Computed values

Calculations on the gas-phase reaction BiMe2(SiMe3) → BiMe2 + SiMe3 with r²SCAN-D4//PBE0-D3(BJ) (remark: not checked against measurements) yield a DH_298 (bond dissociation enthalpy) of 208.1 kJ mol⁻¹.
Calculations on the gas-phase reaction SbH2(NCO) → SbH2 + NCO with r²SCAN-D4//PBE0-D3(BJ) (remark: not checked against measurements) yield a DH_298 (bond dissociation enthalpy) of 298.8 kJ mol⁻¹.
With ωB97M(2)//PBE0-D3(BJ), we obtain for the gas-phase reaction MgCp(iBu) → MgCp + iBu (remark: not checked against measurements) a DH_298 (bond dissociation enthalpy) of 250.2 kJ mol⁻¹.
Calculations on the gas-phase reaction GeCl3(OMe) → GeCl3 + OMe with PBE0-D3(BJ) (remark: not checked against measurements) yield a DH_298 (bond dissociation enthalpy) of 331.2 kJ mol⁻¹ and a ΔS_rxn at 298 K and 1 bar of 170 J/(mol K).
With CCSD(T)//PBE0-D3(BJ), we obtain for the gas-phase reaction Si(iPr)4 → Si(iPr)3 + iPr a DH_298 (bond dissociation enthalpy) of 344.6 kJ mol⁻¹.
Calculations on the gas-phase reaction YCp2(NMe2) → YCp2 + NMe2 with ωB97M(2)//PBE0-D3(BJ) (remark: not checked against measurements) yield a DH_298 (bond dissociation enthalpy) of 353.9 kJ mol⁻¹.
With ωB97M-V//PBE0-D3(BJ), we obtain for the gas-phase reaction SnMe3(iPr) → SnMe3 + iPr a DH_298 (bond dissociation enthalpy) of 259.3 kJ mol⁻¹, a ΔrG (298 K, 1 bar) of 204 kJ mol⁻¹, a ΔrG (500 K, 1 bar) of 165 kJ mol⁻¹ and a ΔrG (700 K, 1 bar) of 127 kJ mol⁻¹.
Calculations on the gas-phase reaction BEt3 → BEt2 + Et with ωB97M-V//PBE0-D3(BJ) (remark: not checked against measurements) yield a DH_298 (bond dissociation enthalpy) of 423.4 kJ mol⁻¹, a ΔrG (298 K, 1 bar) of 361 kJ mol⁻¹, a ΔrG (500 K, 1 bar) of 318 kJ mol⁻¹ and a ΔrG (700 K, 1 bar) of 275 kJ mol⁻¹.